According to r2SCAN, Tl3AgSe2 (space group P21/m) has a formation energy of -0.4 eV per atom.

At the r2SCAN level, cubic scandium trihydride shows a formation energy of -0.5 eV per atom.

According to PBE, TaCoB2 (space group Pnma) has a formation energy of -0.7 eV per atom.

At the HSE06 level, CsCoCl4 (space group C2/c, No. 15) shows a calculated band gap of 3.3 eV.

At the r2SCAN, of the electrons alone, at long wavelengths level, CsSrTeCl (space group P4/nmm) shows a refractive index of 1.939 and a birefringence of 0.106.

According to HSE06, Sr3Lu4O9 (space group C2/m, No. 12) has a volume of 15 Å³ per atom.

According to HSE06, AgScSe2 (space group Pnma, No. 62) has a calculated band gap of 1.4 eV.

At the r2SCAN level, BaPuO3 (space group Pnma) shows an energy to give off O2 of 10.19 eV per molecule and a mass that the first step gives off as O2 of 1.9 %.